Calculated properties

NiSi in Pmmn, (001) surface, 4.7 Å film by DFT (PBEsol) -> specific surface energy 1.94 J/m²